Computed values

With r²SCAN+rVV10, we obtain for individual Zr atom on free-standing graphene with a pore-6 defect (six atoms of one ring removed), its 6 edge atoms each decorated with a single F (at the site where it adsorbs) (remark: the spin state depends on the k-mesh) a Hirshfeld moment of Zr of 1.28 μB and a net spin moment of 2 μB. With ωB97M-V//ωB97X-D3(BJ), we obtain for H⁺ loss from the rearranged gas-phase WH5⁺ ion to give WH4 (remark: not checked against measurements) a dissociation energy at 0 K of 7.21 eV. With r²SCAN+rVV10, we obtain for the ligand transfer F* + Hhfac → hfac* + HF, which hands hfac to a top Hf atom (originally bonded to 5 F and 3 O) on m-HfO2(-111) fluorinated to 18.3 F per nm² (A = 1.31 nm² per surface cell) (remark: not checked against measurements; the starting site has a lower form; the surface is metastable, as it has a lower form) an adsorption energy before reaction (negative if bound) of -0.92 eV, a reaction energy (from the separated reactants to the separated products) of -0.20 eV and a reaction energy (from the separated reactants to the adsorbed products, before desorption) of -0.21 eV. With r²SCAN+rVV10//rev-vdW-DF2, we obtain for the reaction Rh(acac)(CO)2* → Rh(acac)(CO)* + CO* on Rh(111) precovered with 5.1 O per nm² (1.57 nm² cell, acac: acetylacetonate) (remark: the same calculation in rev-vdW-DF2 missed its lab check on clean surfaces' barriers; the slab's lower magnetic state isn't used) an activation barrier from the adsorbed reactant of 0.50 eV, an energy of the transition state relative to the gas-phase reactant of -2.71 eV and an energy of the transition state less that on the clean surface, both relative to the gas of 1.01 eV. Calculations on a Si atom (in H3NSi3; bonded to H and N, and to 3 Ru of the surface) of reacted trisilylamine (split into H6NSi3 (on Ru) and 3 × H (on Ru)) on clean Ru(0001) surface (at a coverage of 0.99/nm²) with PBEsol ΔSCF on r²SCAN+rVV10 geometries (remark: not checked against measurements; other products may be lower) yield a core-level Si 2p3/2 binding-energy shift (relative to Si bonded to 3 H and N in gaseous SiH3(NSi2H6), after adding the adsorbate-free surface's work function) of -1.89 eV. Calculations on a single Mo adatom on W(110) with Zr in a quarter of its top layer with r²SCAN+rVV10 (remark: the added element's arrangement is assumed) yield a distance to the nearest W atom (at its lowest site) of 2.48 Å, a height above the clean surface's outermost atom (at its lowest site) of 1.50 Å, a Bader charge (at its lowest site) of -0.29 e and a magnitude of its Hirshfeld spin moment (at its lowest site) of 0.00 μB. With RPBE//rev-vdW-DF2, we obtain for the reaction SiFCH3* → SiCH3* + F* on Mo(110) (remark: not checked against measurements) a reaction energy (each species adsorbed separately) of -0.55 eV. Calculations on InGaZnO4 (R3m) with Ta on 25% of the Zn sites (3.1×10²¹ cm⁻³) (crystal with Ga and Zn in separate layers, periodic array of neutral dopants, at the undoped r2SCAN lattice, site symmetry m, no spin-orbit coupling) with LAK on r²SCAN geometries (remark: the same calculation in HSE06 missed its lab check; another form is close in energy, and other methods may prefer it) yield a calculated change in the band gap (undoped host with as many electrons in jellium) of 0.035 eV, a rise of the absorption edge (undoped host with as many electrons in jellium) of 2.733 eV, an optical effective mass (undoped host with as many electrons in jellium) of 0.771 m_e and a unscreened plasma energy (undoped host with as many electrons in jellium) of 3.31 eV. Calculations on an In atom (bonded to 5 O at 2.08 to 2.25 Å) in InGaZnO4 (amorphous, low density, 4.75 g/cm³) (defect-free, melt-quenched sample 4) with r²SCAN with semicore states (remark: such values missed their lab check, which had only other elements; a learned potential made the glass) yield a quadrupole coupling C_Q of ¹¹⁵In of -194 MHz. Calculations on a C atom (bonded to H and 2 N; C-N 1.32 to 1.34 Å) of intact adsorbed 1,2,4-triazole on clean Cu(111) surface (at a coverage of 1.14/nm²) with r²SCAN+rVV10 yield a bond length C-H of 1.08 Å and a height above the adsorbate-free surface's top heavy atom of 4.2 Å. With DFT (r2SCAN), we obtain for the 16 O atoms (those within 4 Å of the defect) at an O vacancy holding two H (charge 0; as two H on metals; the missing O was bonded to 2 In, 1 Ga and 1 Zn; nearest metals Ga at 2.0 Å, In at 2.4 Å, Zn at 2.4 Å, In at 2.5 Å and In at 3.2 Å) in In-Ga-Zn oxide (amorphous, 4:1:1 metal atomic ratio) (remark: not checked against measurements; a learned potential made the glass) a mean initial-state O 1s binding-energy shift (relative to the same atoms without the defect) of 0.05 eV. Calculations on a surface Al atom (bonded to 3 N, and to N of the adsorbate; 0.1 Å below the adsorbate-free surface's top heavy atom) beside intact adsorbed N2 on bare, unpassivated (10-10) AlN (at a coverage of 1.08/nm²) with r²SCAN ΔSCF on r²SCAN+rVV10 geometries (remark: its lab check passed, but had no case like this) yield a core-level Al 2p3/2 binding-energy shift (relative to the substrate's own line) of 0.85 eV, an initial-state part of the Al 2p3/2 shift (relative to the substrate's own line) of 0.61 eV and a final-state (screening) part of the Al 2p3/2 shift (relative to the substrate's own line) of 0.24 eV.